tetragonal Ti2CrIr2NiIn2 in P-4m2 | GGA-PBEsol | density of states within about 0.2 eV of the Fermi level: 0.578 states/eV per atom | spin polarisation near the Fermi level: -29.33 % | largest spin moment on one atom: 1.747 μB | magnetocrystalline anisotropy (positive for an easy axis): -0.079 meV/atom | magnetocrystalline anisotropy per volume (positive for an easy axis): -0.844 MJ/m³ | orbital moment of the most magnetic element: 0.035 μB
monoclinic Co3PtNi2 in P2/m | EAM (force field) | bulk modulus: 186 GPa
tetragonal SrMnSb2 in P4/nmm, +0.75% biaxial strain parallel to (001) | r²SCAN | lattice constant a: 4.439 Å | lattice constant c: 11.64 Å | density: 5.591 g/cm³ | mean distance to the nearest neighbour: 3.028 Å | shortest distance from Sr to its first shell of neighbours: 3.442 Å | longest distance from Sr to its first shell of neighbours: 3.885 Å
trigonal NbWMn4 in P-3m1, +2% biaxial strain parallel to (0001) | r²SCAN | energy relative to the unstrained cell: 13.99 meV/atom | mean in-plane stress, positive in tension: 8.975 GPa
orthorhombic Na2ZnBr4 in Cmmm | r²SCAN | theoretical band gap: 3.82 eV
monoclinic Ca2ZnSb2 in C2/m, +2% biaxial strain parallel to (010) | GGA-PBEsol | density of states within about 0.2 eV of the Fermi level: 0.176 states/eV per atom | energy relative to the unstrained cell: 5.272 meV/atom | mean in-plane stress, positive in tension: 1.552 GPa
Rb2LiAuH6 in I4/mmm, +0.5% uniaxial strain along [100] | GGA-PBEsol (remark: doubtful: two programs disagree under PBEsol) | mean electron effective mass: 0.85 m_e
tetragonal LaRuGa3 in I4mm | RPA@r2SCAN | formation energy: -0.48 eV/atom